compound; space group; method; result
HfZrSn2O8; I-4; GGA-PBE; highest Gamma-point phonon wavenumber of the calculated cell 690.2 cm^-1
ScBi₂AlO₆; R3, No. 146; GGA-PBE; highest Gamma-point phonon wavenumber of the calculated cell 575.3 cm^-1
GeSnSi₂O₈; P2/m, No. 10; rigid-ion Morse (force field); "highest Gamma-point phonon wavenumber of the calculated cell 969.6 cm^-1; mixing energy relative to GeSi₃O₈ and GeSn₃O₈ in the P2/m structure 47.06 meV atom⁻¹"
MgSnPb₃Se₃Te₂; Cm, No. 8; SevenNet-0 (machine-learned potential); highest Gamma-point phonon wavenumber of the calculated cell 207.2 cm^-1